trigonal SrBi2O6 (P-31m, #162) | r²SCAN | density: 6.91 g/cm^3 | ΔE vs. competing phases: 22 meV/atom | cohesive energy E_c: 4.06 eV per atom